First-principles data

With hybrid DFT (HSE06), we obtain for a near-interfacial V_Si center in a Si4O5N2-on-Si(001) stack (1.0 Å into the Si from interface 1, at a site bonded to 1 O + 3 Si) (remark: one site in one model) a net magnetic moment (spin only) in charge state -1 of 1 Bohr magnetons, a shortest distance between neighbouring atoms across the vacancy, O-Si, charge state -1 of 1.72 Å and a maximum on-site spin moment from Hirshfeld partitioning, on Si, charge state -1 of 0.48 Bohr magnetons.
Calculations on solid C7H20BNOSi (SMILES [BH3-][N+]1([Si](C)(C)C)CCOCC1) (molecular crystal, space group P21/c, 4 formula units per primitive cell) with r2SCAN-D4//rev-vdW-DF2 (remark: the same calculation in rev-vdW-DF2 missed its lab check on differences between like compounds) yield an electronic energy change on sublimation (no vibrational terms) of 96.5 kJ mol⁻¹, a ΔH_sub(298 K) of 91.1 kJ mol⁻¹ and a D4 dispersion correction to the static sublimation energy of 48.2 kJ mol⁻¹.
Calculations on the In–In complex (In_Hf–In_Hf) in monoclinic hafnium dioxide (P2_1/c) (charge -1, spin 1/2, about C1 symmetry, nucleus: Hf with 7 O at 2.04 to 2.27 Å, 4.78 Å from the atom with the most spin) with r2SCAN on HSE06 geometries (remark: this charge is never the stable one) yield a net spin within the atom's Voronoi cell of 0.001 electrons.
With DFT (r2SCAN), we obtain for diffusion of the interstitial N in bulk MnP-type NiSi (remark: not checked against measurements) an activation energy for migration of 0.89 eV.
Calculations on the formation of 2 NH2* from N2H4* on Ir(111) at a precoverage of 2.9 CH2CHCH2 nm⁻² (1.03 nm² cell) with RPBE//rev-vdW-DF2 (remark: not checked against measurements) yield a reaction energy E_rxn, non-interacting separate adsorbates of -1.02 eV.
With DFT-PBEsol, we obtain for a single adatom of Co on Ru(0001) with one quarter of its top-layer sites taken by Pb (remark: not checked against measurements; a lower site may have been missed; the adatom is metastable, as it's lower once it enters or rearranges the surface; a lower route may have been missed; the added element's arrangement is assumed) a ΔE_hop, easy direction of 1.020 eV.
With DLPNO-CCSD(T)/CBS//B3LYP-D4 plus ωB97M-V/SMD solvation, we obtain for Si(OH)3–CH3 + H3O⁺(aq) (Si–C acid hydrolysis, low-k OSG cluster model) (4 further explicit waters, etchant at 1 mol/L, dissociative path) (remark: this method missed its lab check; a structure keeps a stray imaginary mode; probably too high, as the hydronium must stay beside the bond) a Gibbs energy of the first transition state relative to the separated reactants (Si-C breaks and H transfer, 25 °C) of 175.5 kJ/mol.
With PBEsol on HSE06 geometries, we obtain for Cd at the Ga position (Cd_Ga) in β-gallia (C2/m) (charge 0, spin 1/2, on the Ga site with 6 O at a mean 2.00 Å, about C1 symmetry) a total cadmium spin population of 0.11 electrons, a total gallium spin population of -0.01 electrons and a total oxygen spin population of 0.90 electrons.
With ωB97M-V//ωB97X-D3(BJ), we obtain for the gas-phase dissociation BMe2(CH2SiMe3) → BMe2 + CH2SiMe3 (remark: not checked against measurements) a ΔE_diss(0 K) of 4.57 eV.
With BEEF-vdW on rev-vdW-DF2 geometries, we obtain for an ordered monolayer of the alcohol C8H18O (R-OH → RO* + H*, R = octyl, H* on a surface anion) on (001) face of bare monoclinic ZrO2 (3.73 molecules per nm², 1 per cell) (remark: not checked against measurements; the surface may rebuild to a lower form) a reaction energy per molecule relative to the uncoated surface and gas-phase molecules (negative = favorable) of -1.84 eV.
With r2SCAN on r2SCAN+rVV10 geometries, we obtain for a C atom (in CO; bonded to O, and to 3 Rh of the surface) of reacted Cr(CO)6 (split into C4CrO4 (on Rh) and 2 × CO (on Rh)) on clean Rh(111) surface (coverage 1.01 per nm²) (remark: other products may be lower) a net Bader charge of the carbon atom in the ground state of 0.79 e, a net Bader charge of the core-ionized carbon atom, core-hole charge included of 0.09 e and an increase in the adsorbate's Bader electron population with the core hole (an overestimate of the charge transfer) of 1.17.
With r2SCAN+rVV10, we obtain for Gd-doped polar orthorhombic HfO2 (Pca2₁) with Gd on 6.25% of cation sites and charge-compensating vacancies on 1.56% of O sites (clamped to the polar phase's (111) plane at -2% biaxial strain, in its own lowest orientation, one quasi-random Hf30Gd2O63 cell) (remark: not checked against measurements) an energy referenced to the polar Pca21 film of -0.5 meV per formula unit.
With r2SCAN+rVV10, we obtain for O at the Sb position (O_Sb) in Al4Sb3As (P-43m) (an ordered alloy) a Bader charge of the O atom in charge state +1 of -1.79 e and a Bader charge of the O atom in charge state -1 of -1.73 e.
With rev-vdW-DF2, we obtain for SiH2Cl2 adsorbed on Si-terminated C54-TiSi2(111) precovered with 15.4 F per nm² (1.36 nm² cell) (remark: this method missed its lab check on clean surfaces; the surface itself rearranges; the layer rearranges into a lower form than its reference; may include a further rebuilding of the surface) an energy of adsorption (negative = exothermic) of -0.35 eV.
Calculations on Cd on Ga's site next to In on Ga's site in wurtzite GaN (P63mc) (charge 0, spin 1/2, about Cs symmetry, nucleus: N with 2 Ga at 1.89 Å, 1 In at 2.11 Å and 1 Cd at 2.14 Å, 3.39 Å from the atom with the most spin) with hybrid DFT (HSE06) yield a ¹⁴N principal hyperfine coupling constant (smallest in magnitude) of -0.25 MHz, an intermediate-magnitude principal value of the ¹⁴N hyperfine tensor of -0.38 MHz, an A(¹⁴N) principal value (largest in magnitude) of 22.1 MHz and a core polarisation term of the ¹⁴N isotropic HFCC of -7.66 MHz.
With RPBE, we obtain for one adsorbed Mg atom on an Zr(0001) substrate (remark: the same calculation in r2SCAN+rVV10 missed its lab check on barriers; the program warned about an electronic state; the slab's magnetism may be an artefact) a ΔE_hop, easy direction of 0.075 eV.
With HSE06-D3(BJ)//r2SCAN+rVV10 with a CCSD(T) cluster correction, we obtain for the etch step (*O)2SiF2 + HCl(g) + NH3(g) → (*O)SiClF2 + *OH + NH3(g) (HCl breaking the Si-O back bond, with NH3 as the proton's relay) on OH-terminated α-quartz SiO2(0001) (geminal silanols, 9.7 OH/nm²) (1.44 nm² cell) (remark: not checked against measurements; a better way to the gas may need less) a desorption energy of the gas-phase product of 0.47 eV.
With r2SCAN+rVV10, we obtain for the reaction Si-C + HBr → Si-Br + H-C of one molecule with one Si-C bond in amorphous organosilicate dielectric (SiCOH) with a CH2 bridge fraction of 0.25 (model composition Si32C16O48H32) (at the bond with the lowest transition state found) (remark: barely checked against measurements; the glass is a bond-switching model; probably about 0.2 eV too low, to judge by coupled cluster on molecules) an Ea (from the molecule's lowest state next to the bond) of 1.39 eV.
Calculations on Ca at the In position (Ca_In) in bixbyite indium sesquioxide (Ia-3) (C2-symmetric In site, charge -1) with PBEsol (partly with r2SCAN force constants) + T-matrix (remark: not checked against measurements; the defect's scattering is probably a little low; a charged defect's resonance can depend on the cell's size) yield a lowest resonant phonon-scattering frequency, sharp or broad, from the scattering phase shifts of 4.6 THz.
With LC-ωPBE-D3(BJ)/SMD//B3LYP-D4, we obtain for aqueous-phase acidic hydrolysis of the silicon–nitrogen bond by H3O⁺ in silicon nitride modeled as the Si(NHSiH3)(NH2)2-NH2 cluster (3 further explicit waters, etchant at 1 mol/L, associative path) (remark: this method missed its lab check) a ΔG_TS1 relative to the sum of the isolated reactants (Si–O bond making, T = 25 °C) of -8.8 kJ mol⁻¹, a Gibbs free energy of the first intermediate (adduct) relative to the separated reactants at 25 °C of -22.9 kJ mol⁻¹, a ΔG(IM2) relative to isolated reactants (adduct, T = 25 °C) of -11.9 kJ mol⁻¹, a relative Gibbs energy of intermediate 3 (adduct, 25 °C, separated reactants = 0) of -2.7 kJ mol⁻¹ and a G(INT4, adduct) − G(separated reactants) at 25 °C of -77.3 kJ mol⁻¹.
Calculations on the etch step *GaBr + Br2(g) → *GaBr-Br + Br (on 1 As), where Br is shared with Ga (Br2 splitting its Br-Br bond; once the site has reacted with 1 Br2) on bare GaAs(110) (1.35 nm² cell) with rev-vdW-DF2//r2SCAN+rVV10 (remark: not checked against measurements; a barrierless path may exist; a higher saddle may lie on the way; a lower path may exist; the molecule first splits at other atoms; the saddle covers only a later part of the step; the saddle covers only part of the step) yield an Ea (reverse) of 0.25 eV.
With LC-ωPBE-D3(BJ)/SMD//B3LYP-D4, we obtain for Si–O bond cleavage in SiF3-OSi(OH)3 (a cluster model of SiO2) by H3PO4 in aqueous solution (1 further explicit water, etchant at 1 mol/L, associative path) (remark: this method missed its lab check) a Gibbs energy of activation at 25 °C taken as the largest increase from the reactants or any preceding minimum of 44.7 kJ mol⁻¹ and a log10 k (Eyring, per bond, k in s⁻¹, 25 °C, 1 M etchant) of 5.0.
Calculations on an unsupported Ø 0.94 nm nanowire with [100] axial orientation, made of platinum dialuminide (PtAl2) (Fm-3m) (24 atoms per repeat, as Al16Pt8, 300 K, current along the wire) with RPBE on rescaled r2SCAN geometries (remark: not checked against measurements) yield a ballistic conductance Gb with EF shifted by -0.2 eV of 3.04 G₀, a ballistic conductance Gb with EF shifted by -0.1 eV of 3.96 G₀, a ballistic conductance Gb with EF shifted by +0.1 eV of 6.65 G₀ and a ballistic conductance Gb with EF shifted by +0.2 eV of 6.96 G₀.
With optB88-vdW//rev-vdW-DF2, we obtain for the reaction Mo((CH3)3CN)2(N(CH3)2)2* → Mo((CH3)3CN)2(N(CH3)2)* + N(CH3)2* on Si-terminated tetragonal MoSi2(112) precovered with 4.8 Cl per nm² (1.65 nm² cell) (remark: the same calculation in rev-vdW-DF2 missed its lab check on clean surfaces' barriers; the surface itself rearranges; the layer rearranges into a higher form than its reference, and a lower one may exist; any barrier to entering the layer is left out) a transition-state energy relative to the gas-phase reactant of -0.73 eV.
Calculations on a Ga atom (bonded to 4 O; 2.12 Å from the defect) at an O vacancy (charge +2; the missing O was bonded to 2 Ga and 1 Zn; nearest metals Ga at 1.9 Å, Ga at 2.1 Å, Zn at 2.5 Å, Ga at 3.4 Å and Ga at 3.5 Å) in amorphous Ga-Zn oxide (Ga:Zn = 2:1) with LAK on r2SCAN geometries (remark: such values missed their lab check; a learned potential made the glass) yield a ⁷¹Ga quadrupolar coupling constant C_Q of -24.3 MHz.
Calculations on the band of the symmetric C-H stretch of CH3 bonded to Si (3 modes per cell) at the reacting site after the step O-H* + SiMe3(NMe2) → O-SiMe3* + HNMe2 on β-Si3N4(0001) functionalized with OH at 6.0/nm² and NH at 6.0/nm² (1.5 nm² cell) with DFT-PBEsol (remark: the product may have lower forms) yield a mean bond length ⟨r⟩ of the stretching bonds of 1.104 Å.
Calculations on complex formation in water (C2H6O2 + [WO4]²⁻ → [WO3(C2H4O2)(H2O)]²⁻) (ligand, in any protonation state: ethylene glycol) with r2SCAN-D4/SMD//B3LYP-D4 with no outer waters (remark: not checked against measurements, and ωB97M-V/SMD's mean absolute error on binding constants is 9.3 log units) yield a log K at 25 °C of -5.1.
With PBEsol + harmonic transition-state theory on rescaled r2SCAN geometries and vibrations, we obtain for He diffusing interstitially in Ru2Al3 (I4/mmm) (in the fastest direction, within the (001) plane) (remark: not checked against measurements; most of the impurity would be trapped at vacancies, so a measured diffusivity would be lower; reaching this path from the most stable site may cost more) a log₁₀[D(100 °C)/(m² s⁻¹)] of -11.4, a log₁₀[D(400 °C)/(m² s⁻¹)] of -9.0, a log₁₀[D(800 °C)/(m² s⁻¹)] of -8.0, an activation energy for diffusion from the Arrhenius slope at 400 °C of 0.38 eV and a log₁₀ of the diffusivity prefactor in m²/s at 400 °C of -6.2.
With r2SCAN+rVV10, we obtain for substitutionally doped TiO2 (α-PbO2 prototype, 16 formula units) with Dy occupying 1 of the Ti sites and F occupying 1 of the O sites (lowest arrangement found, stress-free, space group P1) (remark: not checked against measurements; the α-PbO2-type cell's phonons weren't tested) an avg. bond distance for Ti of 1.939 Å, an effective CN of Ti atoms of 5.4, an avg. bond distance for Dy of 2.186 Å and an effective CN of Dy atoms of 5.8.
Calculations on an In atom (with a share of the trapped electrons; neighbours O at 2.17, 2.21, 2.28, 2.29 and 2.33 Å; nearest metal In at 2.84 Å; 3.04 Å from the defect) at interstitial H (charge -1; as a hydroxyl; nearest metals Zn at 2.5 Å, In at 2.7 Å, In at 2.8 Å, In at 3.0 Å and Zn at 3.1 Å) in amorphous phase of In-Ga-Zn-O with 2:1:2 cation stoichiometry with LAK ΔSCF on r2SCAN geometries (remark: not checked against measurements; a learned potential made the glass; metals trap two of the electrons, and in HSE06 such forms are almost never as stable as charge +1; includes a lasting rearrangement of the glass; without the cell's charged background, about 0.2 eV higher per unit of positive charge) yield a ΔEB(In 3d) with respect to the pristine-film In average of 0.04 eV.
Calculations on an O atom (bonded to 1 In and 3 Zn; 3.10 Å from the defect) at an O vacancy holding two H (charge +2; as one H on metal and a hydroxyl; the missing O was bonded to 4 Zn; nearest metals Zn at 1.8 Å, Zn at 2.1 Å, Zn at 2.7 Å, Zn at 2.9 Å and Ga at 3.5 Å) in amorphous phase of In-Ga-Zn-O with 1:3:6 cation stoichiometry with DFT (r2SCAN) (remark: not checked against measurements; a learned potential made the glass; without the cell's charged background, about 0.2 eV higher per unit of positive charge; with the core hole its sign may differ) yield an O 1s binding energy shift in the initial-state approximation, relative to the O mean in the pristine film of 0.40 eV and an O 1s binding energy shift without final-state effects, relative to the same atom in the absence of the defect of 0.17 eV.
Calculations on SiH3N(CH3)2* on Si-terminated NiSi2(111) precovered by PF3* at 1.7 nm⁻² (1.15 nm² cell) with RPBE//rev-vdW-DF2 (remark: the same calculation in rev-vdW-DF2 missed its lab check on clean surfaces; an adsorbed state may be short-lived) yield an energy of adsorption (negative = exothermic) of -0.09 eV and a ΔΔE_ads vs. clean surface (positive = weaker binding) of -0.25 eV.